* gaseous Ni(CO)3(NCMe), name: (acetonitrile)tricarbonylnickel: ωB97M-V//ωB97X-D3(BJ) (remark: not checked against measurements; the double hybrid and the other functionals disagree) vertical ionization energy 7.09 eV, adiabatic electron affinity (the anion is in loosely held pieces) 0.80 eV
* free-standing (001)-oriented anatase TiO2 film (I41/amd, 6 cation layers thick), biaxial strain ε = +2%, bare surfaces: PBEsol on r²SCAN+rVV10 geometries (remark: not checked against measurements) surface energy (mean of both faces, relative to the equally strained crystal) 1.14 J/m², magnitude of the difference between its faces' vacuum levels 0.00 eV
* bond cleavage in CH3CCH* yielding CH3CC* + H* on ε-TaN(10-11) terminated by N atoms: optB88-vdW//rev-vdW-DF2 (remark: not checked against measurements) reaction energy (each species adsorbed separately) 0.01 eV
* InP, substitutional Nb impurity at the In site, Δμi = 0 for all elements, relative to the elemental phases: rev-vdW-DF2 with HSE06 band edges (remark: not checked against measurements) formation energy with Fermi level in mid gap 1.05 eV, most stable charge with Fermi level in mid gap 1 e
* Mo(110), with half a layer of O in threefold hollows (2×1), surface Mo atom (bonded to 2 O and 10 Mo, and to Cl of the adsorbate; 1.1 Å below the adsorbate-free surface's top heavy atom; one of 2 alike) beside the adsorbed product of the step HfCl4 → HfCl3* + Cl*, coverage 0.89 per nm²: RPBE ΔSCF on r²SCAN+rVV10 geometries (remark: its lab check passed, but had no case like this; the product may have lower forms) core-level Mo 3d5/2 binding energy (from the Fermi level, calibrated to one measured line) 228.24 eV, core-level Mo 3d5/2 binding-energy shift (relative to the substrate's own line) 0.34 eV
* gas-phase dissociative electron attachment e⁻ + SnMeBr2 → SnMeBr⁻ + Br: PBE0-D3(BJ)//ωB97X-D3(BJ) (remark: not checked against measurements) thermochemical threshold energy at 0 K 0.82 eV
* bond cleavage in MoCl4* yielding MoCl3* and Cl* on the Mo/N-terminated (001) facet of β-phase Mo2N: rev-vdW-DF2 (remark: this method missed its lab check; it probably has a faster way to split) activation barrier from the adsorbed reactant 0.53 eV, energy of the transition state relative to the gas-phase reactant -5.34 eV
* aqueous deprotonation reaction [In(C2O4)(H2O)4]⁺ → [In(C2O4)(OH)(H2O)3] + H⁺, ligand, in any protonation state: oxalate: PBE0-D3(BJ)/SMD//B3LYP-D4 with no outer waters and a literature proton hydration energy (remark: the same calculation in ωB97M-V/SMD missed its lab check; the method's mean absolute error on like measurements is 4.1 log units) pKa at 25 °C 2.0